Crystal, Case, Theory, Remark, Result
"P21/c Hf₀.₅Zr₀.₅O₂ with 12.5% of the cations replaced by Lu, charge-balanced by O vacancies at 3.12% site concentration", "stress-free, one quasi-random Hf14Zr14Lu4O62 cell", HSE06 on r²SCAN+rVV10 geometries, not checked against measurements, calculated energy gap (counting any defect levels) 5.11 eV
substitutional C at the Pt site 1.0 Å below the Si-terminated PtSi(011) surface, "axes b < a < c, C relaxes off the site", BEEF-vdW on rescaled rev-vdW-DF2 geometries, the same calculation in rev-vdW-DF2 missed its lab check on pure metals, "substitutional defect formation energy (μ_C from gaseous CH₄ minus 2 H₂, μ_Pt from bulk solid Pt) 3.96 eV; seg. energy (ref. like site at depth 4.0 Å, negative favors this site) 0.02 eV"